DFT results

formula & symmetry & case & theory & density of states within about 0.4 eV of the Fermi level [states/eV per atom] \\
\hline
Mg$_{2}$Sr & I4$_{1}$/amd & - & PBEsol+U & 0.755 \\
MoN & Pnma & - & PBEsol & 0.420 \\
Cu$_{10}$SnGe & C2/m & at a pressure of 6 GPa & LDA (VWN) & 0.281 \\
Nb$_{10}$CoRh & C2/m & (100) in-plane biaxial strain of +3% & rVV10 & 0.994 \\